| crystal | case | method | remark | result |
|---|---|---|---|---|
| 2H-WS2 (P63/mmc) with F on 6.25% of the S sites (2.3×10²¹ cm⁻³) | bulk layered crystal, periodic array of neutral dopants, at the undoped r2SCAN+rVV10 lattice, site symmetry m, no spin-orbit coupling | r2SCAN on r2SCAN+rVV10 geometries | not checked against measurements; another form is close in energy, and other methods may prefer it | shift on doping of the fourth-lowest level into which the conduction band edge splits (majority spin) 0.259 eV; spectral weight of the fourth-lowest level into which the conduction band edge splits (majority spin) 20 % |
| Te-doped 4H-SiC (P6₃mc, 3.0×10²¹ cm⁻³, 6.25% of Si sites substituted) | periodic array of neutral dopants, site beside 4 C (quasi-cubic), at the undoped r2SCAN lattice, site symmetry m, no spin-orbit coupling | HSE06 on r2SCAN geometries | not checked against measurements; its carriers are neither clearly free nor bound; the conduction band edge is ill-defined | doping shift of the fourth-lowest component of the split conduction band edge 0.041 eV; spectral weight fraction of the fourth-lowest component of the split conduction band edge 20 % |
| 4H-SiC (P63mc) with Mg on 2.78% of the C sites (1.3×10²¹ cm⁻³) | periodic array of neutral dopants, site beside 4 Si (quasi-cubic), at the undoped r2SCAN lattice, site symmetry 1, no spin-orbit coupling | r2SCAN | not checked against measurements; another form is close in energy, and other methods may prefer it | doping shift of the fourth-lowest component of the split conduction band edge 0.444 eV; spectral weight fraction of the fourth-lowest component of the split conduction band edge 21 % |